Simulation summary

With PBE+SOC, we obtain for Ge4S5Te3 (Cm, no. 8) (remark: doubtful: it includes the strain energy of another functional's geometry) an E_f of -0.03 eV atom⁻¹.